1. FeIr6Pt in P4/mmm, #123, neutral Pt-site vacancy, supercell of 32 atoms: PBEsol mean radial displacement of the defect's first coordination shell (positive outward) -0.051 Å, maximum atomic displacement in the host lattice 0.057 Å
2. V3Rh5 in Amm2, #38, neutral Rh-site vacancy (site 2 of 3), supercell of 32 atoms: r2SCAN+D3(BJ)-ATM (remark: doubtful: the cells may be in different spin or electronic states, so their differences needn't come from the stated change) DOS within ~0.4 eV of EF 0.849 states/eV per atom, total spin moment per cell 10.62 μB
3. LaVO3, (100) surface slab, t ≈ 8 Å, outermost O atoms replaced with Se: HSE06 (remark: doubtful) computed electronic band gap 1.92 eV
4. (010)-oriented Pd3Au2Al surface in Cmmm, #65, 18.6 Å thin film: OFR2 vacuum work function 4.88 eV